formula, space group, case, theory, result
rhombohedral PbAs2Se2Te2, R-3m, "2D sheet, 1L", rVV10, energy of cleavage 0.43 J m⁻²
tetragonal SiC, I-4m2, "neutral silicon monovacancy, (001) biaxial strain ε = +1%, 32-atom cell, Si-rich limit", SevenNet-0 (machine-learned potential), formation energy 7.76 eV
cubic CdLi, Fd-3m, "gallium dopant on a lithium site, 1/16 substitution", GGA-PBEsol, DOS near E_F (about ±0.4 eV) 0.301 states/eV per atom
Ga2NP, P3m1, -, GGA-PBEsol, unit-cell parameter a 3.503 Å; c lattice constant 5.840 Å; density ρ 4.935 g/cc; average distance from each atom to its closest neighbor 2.064 Å; shortest nearest-neighbor distance 1.954 Å